With r2SCAN, we obtain for interstitial Mn (Mn<sub>i</sub>) in Ca<sub>2</sub>Pd<sub>9</sub>As<sub>3</sub> (C2/c) (remark: with the framework broken) an interstitial manganese binding energy of -0.36 eV.
With r2SCAN, we obtain for the (01-12) surface of Ta<sub>5</sub>Ga<sub>2</sub>C<sub>3</sub> (R-3m) (slab: large) a r2SCAN-calculated oxygen adsorption energy ΔE_O of -1.731 eV.
With r2SCAN+rVV10, we obtain for the (001) surface of NbF<sub>4</sub> (niobium tetrafluoride) (I4/mmm) an ionisation energy of 6.16 eV.
Calculations on a neutral missing Ga atom (VGa) in PtZnGa (P4<sub>2</sub>/mmc) (Ga-rich) with r2SCAN yield a formation enthalpy of 2.02 eV.